In4Al2NAs5 [P3m1] by GGA-PBEsol => volume 24 Å³ per atom
RaSrSTe [Cm] by OFR2 => mean electron effective mass 0.43 electron masses
Cs4ZnCdSb2H2 [Pm], uniaxial strain ∥ [001]: -1% by r²SCAN => energy relative to the unstrained cell 0.182 meV/atom, uniaxial stress, positive in tension -0.131 GPa
R-Nb2O5 [C2/m], +0.75% equibiaxial strain in (100) by MGGAC => calculated band gap 3.0 eV [expt.: unstrained Nb2O5 (phase not stated): band gap 3.4 eV (approximate)]
Nb3Mo13 [Amm2] by r²SCAN => longest distance from Mo to its first shell of neighbours 2.772 Å
CdHg3Mg4S2Se6 [Cm] by r²SCAN => volume 27 Å³ per atom
Co7Si [Fm-3m] by PBEsol+DMFT => largest lasting moment of a d shell in the paramagnet 0.731 μB, largest instantaneous moment of a d shell 1.628 μB, mass enhancement of the quasiparticles 1.942
GdAu2ZnAl [Cmme] by PBE+U => formation energy -0.6 eV per atom
Mg3Y2Co2 [Cmmm], +1.2% shear strain between [100] and [010] by PET-OMat-S (machine-learned potential) => energy relative to the unstrained cell 0.316 meV/atom, shear stress 0.388 GPa
6R-TaS2, uniaxial strain ∥ [1-100]: -1.6% by r²SCAN+D3(BJ) => lattice constant a 3.306 Å, lattice constant c 35.79 Å, density 7.137 g/cm³, mean distance to the nearest neighbour 2.452 Å, shortest distance from Ta to its first shell of neighbours 2.450 Å, longest distance from Ta to its first shell of neighbours 2.472 Å [expt.: unstrained TaS2 (2s, P63/mmc): density 6.93 g/cm³ (x-ray); unstrained TaS2 (6R, R3m): a = 3.335, c = 35.85 Å]
ε-W2C, uniaxially strained by +1.6% along [0001], zero transverse strain by HSE => density of states within about 0.2 eV of the Fermi level 0.445 states/eV per atom
Sc4MnPd2Zn [R-3m] by LDA => density of states within about 0.2 eV of the Fermi level 0.751 states/eV per atom